(010) monoclinic Na<sub>4</sub>InGa<sub>3</sub>Bi<sub>2</sub>Sb<sub>14</sub> surface in Pm; r2SCAN+rVV10; surface formation energy 0.73 J m-2
(100) monoclinic LaZnSb<sub>2</sub> surface in P2<sub>1</sub>/c; r2SCAN+rVV10 (remark: perhaps lowered by a distortion); surface formation energy 0.72 J m-2
(0001) rhombohedral Mg<sub>4</sub>VO<sub>5</sub> surface in R-3m; r2SCAN+U; surface formation energy 2.28 J m-2
(11-20) rhombohedral In<sub>7</sub>Ge<sub>2</sub>P<sub>7</sub> surface in R3m; r2SCAN+rVV10; surface formation energy 0.80 J m-2
(0001) trigonal Ga<sub>3</sub>P<sub>2</sub>Se surface in P-3m1; r2SCAN+rVV10; surface formation energy 0.13 J m-2
(001) tetragonal K<sub>5</sub>MnZrTaO<sub>5</sub>F<sub>6</sub> surface in P4/nmm; r2SCAN+U+rVV10; surface formation energy 0.30 J m-2
(101) monoclinic NaY<sub>2</sub>Mg<sub>2</sub>AsS<sub>4</sub> surface in C2/m; r2SCAN meta-GGA; surface formation energy 0.52 J m-2
Sc10Ti4N15 in C2/m, (33-2) surface; r2SCAN meta-GGA; surface formation energy 1.32 J m-2